DFT results

YZrCoNiAl (No. 25) by DFT-PBEsol => density of states within about 0.4 eV of the Fermi level 0.940 states/eV per atom
Mn4Fe2GeSi (No. 115), neutral Si-on-Mn antisite defect (site 3 of 3), 32-atom cell by r2SCAN+rVV10 => density of states within about 0.4 eV of the Fermi level 0.611 states/eV per atom, spin polarisation near the Fermi level -2.94 %, net spin moment of the cell 60.66 μB, largest spin moment on one atom 3.378 μB
Pt2B (No. 194), Ta-on-Pt substitution, 1 in 16 by DFT-PBEsol => density of states within about 0.4 eV of the Fermi level 0.519 states/eV per atom
diplatinum silicide (No. 157), vanadium-on-Pt substitution (4-fold site), 1 in 18 by DFT-r2SCAN => density of states within about 0.4 eV of the Fermi level 0.242 states/eV per atom, spin polarisation near the Fermi level 9.71 %, net spin moment of the cell 2.745 μB, largest spin moment on one atom 1.984 μB
tetragonal Pt3Al (No. 127), Ta-on-Pt substitution (site 3 of 3), 1 in 24 by DFT-r2SCAN => density of states within about 0.4 eV of the Fermi level 0.401 states/eV per atom
Ag4Au4Ga2Sb (No. 12) by DFT (LDA) (remark: doubtful: the k-mesh, or the interpolation on it, may be too coarse) => density of states within about 0.4 eV of the Fermi level 0.289 states/eV per atom
MgMoIr2 (No. 123) by r2SCAN+SOC => density of states within about 0.4 eV of the Fermi level 0.565 states/eV per atom
CaYRhGa (No. 38), Pb-on-Ga substitution, 25% Pb by DFT-PBEsol => density of states within about 0.4 eV of the Fermi level 0.689 states/eV per atom
NbAu2 (No. 191), Zn-on-Au substitution, 1 in 18 by DFT-r2SCAN => density of states within about 0.4 eV of the Fermi level 0.420 states/eV per atom
Zr4Rh3Co (No. 6) by HSEsol => density of states within about 0.4 eV of the Fermi level 0.454 states/eV per atom
FeAuSb4 (P21/c) by DFT (LDA) => density of states within about 0.4 eV of the Fermi level 0.617 states/eV per atom
La2CoSi (No. 160) by v2-sregTM => density of states within about 0.4 eV of the Fermi level 1.186 states/eV per atom
Fe3CoNi4 (R3m), Cu substituting for Ni (site 3 of 4), 6.25% Cu by BEEF-vdW => density of states within about 0.4 eV of the Fermi level 1.162 states/eV per atom, spin polarisation near the Fermi level -42.08 %, net spin moment of the cell 45.07 μB, largest spin moment on one atom 2.498 μB
Sc7Rh2Se2 (No. 44) by DFT-PBEsol => density of states within about 0.4 eV of the Fermi level 0.821 states/eV per atom, shear modulus (Hill average) 41.83 GPa, Young's modulus (Hill average) 109.0 GPa, Poisson's ratio (Hill average) 0.303, longitudinal speed of sound in a polycrystal 5.318 km/s, transverse speed of sound in a polycrystal 2.828 km/s
Ba3AgSb2O9 (P-3m1), neutral H interstitial, 45-atom cell by v2-sregTM (remark: doubtful: a missing or small moment may come from starting with too little spin, or none) => density of states within about 0.4 eV of the Fermi level 0.196 states/eV per atom
delafossite PdCoO2 (No. 166), Sn-on-Co substitution, 1 in 7 by DFT-PBEsol => density of states within about 0.4 eV of the Fermi level 0.352 states/eV per atom
VWCr2 (No. 123), Hf-on-W substitution, 1 in 8 by DFT-r2SCAN (remark: doubtful: the average over energy may be far from the value at the Fermi level itself, and can even change the other way) => density of states within about 0.4 eV of the Fermi level 0.687 states/eV per atom
CaNi2RuO6 (R3) by r2SCAN+rVV10 => density of states within about 0.4 eV of the Fermi level 0.258 states/eV per atom, spin polarisation near the Fermi level 56.38 %, largest spin moment on one atom 1.681 μB
La3Ni7Cu2 (C2/m), Ag substituting for Ni (6-fold site), 1 in 21 by DFT-PBEsol => density of states within about 0.4 eV of the Fermi level 0.650 states/eV per atom
NbIr(001) surface (No. 51), 14.5 Å film by DFT-r2SCAN => density of states within about 0.4 eV of the Fermi level 0.876 states/eV per atom
Ti6AuGa5 (Immm) by DFT-PBEsol => density of states within about 0.4 eV of the Fermi level 0.837 states/eV per atom
anti-CdI2-type Ti2O (P-3m1), Au substituting for Ti, 25% Au by DFT-PBEsol => density of states within about 0.4 eV of the Fermi level 0.650 states/eV per atom
Cr3Si-type trimolybdenum silicide, In-on-Si substitution, 12.5% In by MS1 => density of states within about 0.4 eV of the Fermi level 0.476 states/eV per atom
Ca2Ni3AgSb4 (No. 115) by HISS => density of states within about 0.4 eV of the Fermi level 0.337 states/eV per atom
Y3CuAl3 (No. 2), Ga-on-Al substitution (next to 2 Al), 1 in 12 by N12 => density of states within about 0.4 eV of the Fermi level 0.853 states/eV per atom
Sc3HfAl8 (No. 8), neutral Hf-on-Al antisite defect (site 2 of 4), 36-atom cell by DFT-PBEsol => density of states within about 0.4 eV of the Fermi level 0.588 states/eV per atom
damiaoite (PtIn2), Re-on-In substitution, 1 in 16 by DFT-HSE06 => density of states within about 0.4 eV of the Fermi level 0.405 states/eV per atom
La2ScPdO6 (No. 12), neutral interstitial H, 30-atom cell by DFT-PBEsol (remark: doubtful: the average over energy may be far from the value at the Fermi level itself, and can even change the other way) => density of states within about 0.4 eV of the Fermi level 0.168 states/eV per atom
BaCrS3 (No. 194), Al-on-Cr substitution, 1 in 6 by DFT (LDA) => density of states within about 0.4 eV of the Fermi level 0.517 states/eV per atom, spin polarisation near the Fermi level 57.06 %, net spin moment of the cell 7.271 μB, largest spin moment on one atom 1.782 μB
In5AlN4P2 (No. 156) by DFT-HSE06 => density of states within about 0.4 eV of the Fermi level 0.062 states/eV per atom, shear modulus (Hill average) 39.83 GPa, Young's modulus (Hill average) 106.5 GPa, elastic constant C11 157.2 GPa, elastic constant C12 82.31 GPa, elastic constant C13 74.52 GPa
Pt2NiCu9 (No. 65) by DFT-r2SCAN => density of states within about 0.4 eV of the Fermi level 0.554 states/eV per atom
Ti3Pd2Al2 (No. 166), neutral interstitial C, 28-atom cell by r2SCAN+D3(BJ) => density of states within about 0.4 eV of the Fermi level 0.534 states/eV per atom, spin polarisation near the Fermi level 22.64 %, net spin moment of the cell 14.69 μB, largest spin moment on one atom 1.174 μB